Compound  Case  Method  Remark  Result
initially bare Cu(100), after adsorbing 1.0 H per nm²  reaction H(g) → H(surface), 1.01 nm² cell  r²SCAN+rVV10  this method missed its lab check  mean energy change of the reaction on going from zero to this coverage -2.62 eV
initially pristine α-Al2O3(0001) after substitution of 2 Cl for each of 5.1 O atoms per nm²  reaction O(surface) + 2 HCl(g) → 2 Cl(surface) + H2O(g), 1.37 nm² cell  r²SCAN+rVV10  not checked against measurements; a rebuilt layer, which a real surface needn't reach  mean energy change of the reaction on going from zero to this coverage -0.90 eV; interval-averaged reaction energy (coverage from 2.9/nm² to the current coverage) -0.10 eV